Calculated properties

* fluorinated m-HfO2(-111) with 18.3 F/nm², reaction Hf(tfac)3* + F* + Htfac(g) → Hf(tfac)4* + HF(g) (tfac = trifluoroacetylacetonate) at a top Hf atom (originally bonded to 6 F; already out on the surface, 6.3 Å from its lattice site), on a reconstructed surface, cell area 1.31 nm²: ωB97M-V//r²SCAN+rVV10 (remark: not checked against measurements; a state may be metastable; crowded by its periodic images; includes a rearrangement of the surface; the surface has many rebuilt forms, and lower ones may exist; the surface is metastable, as it has a lower form) ΔE of ligand uptake -0.12 eV
* adsorbate-free α-Al2O3(0001), reaction AlCl3* + en(g) → AlCl3(en)* (en = ethylenediamine) at a top Al atom (originally bonded to 3 O), 1.37 nm^2 surface supercell: RPBE//r²SCAN+rVV10 (remark: not checked against measurements; a state may be metastable) ΔE of ligand uptake 0.91 eV